Simulation summary

With r2SCAN+rVV10, we obtain for Fe₄SiTa₂Zn in P4/mmm a net moment of 0.00 μB per atom.